Sn<sub>3</sub>MgO<sub>4</sub>, 2D sheet
functional: RPBE+D3(BJ)
remark: doubtful
IP: 4.5 eV

ZrPtSe<sub>2</sub>Te<sub>2</sub>, 2D sheet, -1.5% biaxial strain in its plane
functional: GGA-PBEsol
remark: doubtful
IP: 4.6 eV